crystal  case  method  remark  result
N-covered Al(100) at a coverage of 0.8 N atoms/nm², starting from the clean surface  removal of one surface atom as Al(g), A = 1.27 nm² per surface cell  RPBE//r2SCAN+rVV10  not checked against measurements; a rebuilt layer, which a real surface needn't reach; an upper bound  energy of removal at the most favourable site found, using surface ligands where any are needed 3.90 eV
adsorbate-free wurtzite-structure ZnO(10-10)  ordered monolayer of the alcohol C18H38O (R-OH → RO* + H*, R = octadecyl, H* on a surface anion), 3.98 molecules per square nanometre, with 2 in the computational cell  optB88-vdW on rev-vdW-DF2 geometries  this kind of calculation missed its lab check; such changes were mostly too negative; protons moved, so the layer isn't quite the equation's product  WF shift vs. uncoated substrate (flat-band vacuum-level step) -0.91 eV
adsorbate-free Ru(0001)  C atom (bonded to 3 C and Ru; one of 3 alike) of intact adsorbed (2,4-dimethylpentadienyl)(ethylcyclopentadienyl)ruthenium, surface coverage 0.99 nm⁻²  r2SCAN ΔSCF on r2SCAN+rVV10 geometries  not checked against measurements; partly dissociated, with a bond stretched by over 18%  core-level C 1s binding-energy shift (relative to C bonded to 3 C and Ru in gaseous Ru(EtCp)(dmpd), a mean over 3 such atoms, after adding the adsorbate-free surface's work function) -0.34 eV; initial-state part of the C 1s shift (relative to C bonded to 3 C and Ru in gaseous Ru(EtCp)(dmpd), a mean over 3 such atoms, after adding the adsorbate-free surface's work function) 2.01 eV; final-state (screening) part of the C 1s shift (relative to C bonded to 3 C and Ru in gaseous Ru(EtCp)(dmpd), a mean over 3 such atoms, after adding the adsorbate-free surface's work function) -2.35 eV
the aqueous oxidation of the Si-Si bond of Si(SiH3)F2-SiH3 (a cluster model of silicon) by H2O2  no further explicit waters, etchant at 1 mol/L, one-step oxidation  DLPNO-CCSD(T)/CBS//B3LYP-D4 plus ωB97M-V/SMD solvation  this method missed its lab check  Gibbs free energy of the reactant complex relative to the separated reactants at 25 °C 26.3 kJ mol⁻¹; ΔGPC relative to isolated reactants (T = 25 °C) -544.0 kJ mol⁻¹